DFT results

1. trigonal CaMgHg2Al2 (P-3m1, trigonal): TM (remark: doubtful: it includes the strain energy of another functional's geometry) formation energy -0.20 eV per atom